Calculated properties

With PBEsol on HSE06 geometries, we obtain for an O vacancy (charge 0; 5.7 Å into the amorphous SiO2 from the interface; nearest its centre are Si at 1.2 Å, Si at 1.4 Å and O at 2.2 Å) in a stack of amorphous SiO2 on an amorphous InGaZnO4 substrate (structural model 2) (remark: atoms' shifts narrowly missed their lab check; one small model of the interface) a change in O 1s binding energy on introducing the defect (initial-state model, single atom, higher in value of 2 kinds of site 2.5 Å from the defect centre) of 0.04 eV, a defect-induced O 1s BE shift in the initial-state approximation (one atom, 2.6 Å from the defect center) of 0.00 eV, a defect-induced O 1s BE shift in the initial-state approximation (one atom, 3.1 Å from the defect center) of 0.04 eV, a defect-induced Si 2p BE shift in the initial-state approximation (one atom, 3.2 Å from the defect center) of 0.06 eV, a defect-induced Si 2p BE shift without final-state effects (mean of 2 atoms 3.4 Å from the defect center) of 0.01 eV and a defect-induced O 1s BE shift in the initial-state approximation (one atom, 3.5 Å from the defect center) of 0.00 eV. With r²SCAN with a full core hole, we obtain for an O atom (neighbours Ga at 1.91 Å (which has 4 O), Zn at 2.05 Å (4 O), In at 2.27 Å (5 O), In at 2.32 Å (5 O); 2.73 Å from the defect) at an O vacancy (charge 0; the missing O was bonded to 3 In; nearest metals In at 1.7 Å, In at 1.9 Å, In at 2.0 Å, In at 3.6 Å and Zn at 3.7 Å) in amorphous In-Ga-Zn-O (In:Ga:Zn = 3:1:1) (remark: such values missed their lab check; a learned potential made the glass) a defect-induced shift of the same atom's O K-edge onset of -0.48 eV and an E_centroid(with defect) − E_centroid(without defect) for the same atom's O K-edge absorption of -0.10 eV. Calculations on a gain peak (mostly the C-H stretch of CH3 bonded to N; the lower in wavenumber of 2 such) in the infrared difference spectrum (after less before, reacting groups only, field normal to the surface, 20 cm-1 line width) of the step Hf(NMe2)4 → Hf(NMe2)3* + NMe2* on clean Ru(0001) surface (supercell cross-section 1.0 nm²) with r²SCAN+rVV10 (remark: such values missed their lab check in r2SCAN+rVV10; the product may have lower forms) yield a harmonic wavenumber of 2959 cm⁻¹. Calculations on the Si atom at a Σ9 [1-10] asymmetric tilt boundary with (111)/(-1-15) boundary planes in fcc Cu (A = 1.00 nm² per solute) with DFT-PBEsol (remark: only its sign in r2SCAN was checked against measurements) yield a change in ideal work of separation per segregant atom, Rice-Wang thermodynamic model, segregant remaining at its as-fractured site (negative if embrittling) of -0.08 eV.